DFT results

BeZn<sub>3</sub>Te<sub>4</sub> in I-42m, Sb on the Te site, substituted fraction x = 1/16 | r2SCAN meta-GGA | substitution energy: 1.66 eV